We ran PBEsol on the (001) face of Sc2IrO6 (#136) (film 14.0 angstroms in thickness) and found that its density of states within about 0.2 eV of the Fermi level is 0.734 states/eV per atom.
We ran HSE06 on the (100) face of Sb2OS2 (#36) (film 3.9 angstroms in thickness) (remark: doubtful: the cells may differ in a second way, such as a distortion that only some of them made, so their differences needn't come from the stated change) and found that its calculated smallest direct gap is 2.296 eV.
We ran PBEsol on Cd substituting for V in BaV2P4O14 (P-1) (1 in 4) and found that its net spin moment of the cell is 5 μB and its largest spin moment on one atom is 1.433 μB.
When a two-dimensional structure of RhBr3 (#12) (layer count 2) is calculated with r2SCAN+D3(BJ), the electron affinity is 4.7 eV.
When the (100) face of MgZr2Sn (#139) (film 4.3 angstroms in thickness) is calculated with MACE-MPA-0 (machine-learned potential), the surface energy is 1.2 J/m2.
We ran r²SCAN on the (101) face of Ti5Mn4Cu (#123) (film 11.6 angstroms in thickness) (remark: doubtful) and found that its work function is 3.6 eV.
We ran PBEsol on Te replacing Ti in Sn2TiO4 (#135) (1 in every 4 substituted) and found that its substitution energy is 7.1 eV.
When the (11-20) face of Hf2PbC (#194) (film 6.7 angstroms in thickness) is calculated with r²SCAN, the work function is 3.6 eV.